Q: What does HSE06-D3(BJ)//r2SCAN+rVV10 with a CCSD(T) cluster correction give for the reaction O-BCl2* + H2 → O-BHCl* + HCl (co-reactant's ligand exchange; following O-H* + BCl3 → O-BCl2* + HCl; the grafted B is bonded to one O of the surface) on α-cristobalite SiO2(101) with 4.9 single silanols per nm² (1.63 nm² cell) (remark: r2SCAN+rVV10 missed its lab check on barriers)?
A: The activation energy from the adsorbed state is 1.84 eV, the transition-state energy relative to the separated reactants is 1.76 eV, the reverse barrier from the adsorbed products is 1.59 eV and the effective barrier with desorption included (largest climb from any state to a later one along the reaction path) is 1.84 eV.

Q: What does HSE06-D3(BJ)//r2SCAN+rVV10 give for the reaction Si2H5* + H* → SiH2* + SiH4(g) (elimination from an adsorbed fragment; the group's SiH3 leaves with the other site's H) at two bonded surface atoms (Ge-Si2H5 and Ge-H) on Ge(110) surface with its remaining dangling bonds terminated by H (cell cross-section 1.36 nm² parallel to the surface) (remark: not checked against measurements)?
A: The Ea is 2.23 eV.